Computed values

- rhodium metal, biaxially strained by +1% in the (110) plane: TPSS D(E) averaged from about 0.2 eV below to about 0.2 eV above EF 1.355 states/eV per atom, ⟨vF⟩ 5.905 10⁵ m/s, energy relative to the unstrained structure 5.099 meV per atom, average of the two in-plane principal stresses (tension taken as positive) 5.812 GPa
- Pb4SSe2Te in R3m, 20% unlike-species pairs, R3m ordering: hybrid DFT (HSE06) volume 30 Å³ per atom